First-principles data

HSE06 on r2SCAN geometries predicts that a Zn atom (bonded to 5 O; 2.40 Å from the defect) at interstitial H (charge -1; as a hydroxyl; nearest metals Zn at 2.4 Å, Zn at 2.5 Å, Ga at 2.5 Å, Ga at 2.5 Å and In at 2.8 Å) in amorphous-phase InGaZnO4 (remark: such values missed their lab check; a learned potential made the glass; metals trap two of the electrons, and in HSE06 such forms are almost never as stable as charge +1) has an electric quadrupole interaction constant C_Q(⁶⁷Zn) of 15.6 MHz.